DFT results

| compound | symmetry | theory | remark | PtNi₃–PtCu₃ mixing energy (Pm3̄m endmembers as reference) [meV atom⁻¹] |
|---|---|---|---|---|
| Ni₃Cu₃Pt₂ | Fmmm, no. 69 | HSE06 | doubtful | 1.714 |
| Ni₂CuPt | P4/mmm, no. 123 | PBEsol+SOC | doubtful: it includes the strain energy of another functional's geometry | 30.48 |